Calculated properties

r2SCAN+rVV10 run on tetragonal FePt2Zn (P4/mmm) finished: theoretical band gap = 0.0 eV